DFT results

formula  symmetry  system  functional  nearest-neighbor P-S distance (charge state +1) [Å]  displacement of P from the lattice site in charge state +1 [Å]  nearest-neighbor P-Se distance (charge state -1) [Å]  displacement of P from the lattice site in charge state -1 [Å]
ordered GeSe0.75S0.25  P-1, triclinic  P on the Ge site, an ordered alloy, on the 2i site with 1 S + 2 Se neighbours at a mean 2.53 Å  r²SCAN+rVV10  2.15  0.36  2.32  0.83